Computed values

DFT-r2SCAN gives SrZn2AsP in Pnma a ρ_calc of 5.12 g cm⁻³, an E_compound − E_competing phases of 39 meV per atom and an energy of cohesion of 2.99 eV per atom.